First-principles data

an adlayer of atomic O on Ir(111), 1.03 nm² cell by r2SCAN+rVV10//rev-vdW-DF2 => integral formation energy per adsorbate at 1.0 nm⁻², referred to gaseous O₂ -2.06 eV, integral formation energy per adsorbate at 3.9 nm⁻², referred to gaseous O₂ -1.98 eV, integral formation energy per adsorbate at 5.8 nm⁻², referred to gaseous O₂ -1.91 eV, integral formation energy per adsorbate at 7.8 nm⁻², referred to gaseous O₂ -1.85 eV, integral formation energy per adsorbate at 9.7 nm⁻², referred to gaseous O₂ -1.71 eV, integral formation energy per adsorbate at 11.6 nm⁻², referred to gaseous O₂ -1.57 eV
*SiHI → *SiH + *I over Cu(111) by r2SCAN+rVV10//rev-vdW-DF2 (remark: not checked against measurements) => ΔE_r (each adsorbed species calculated separately) -0.59 eV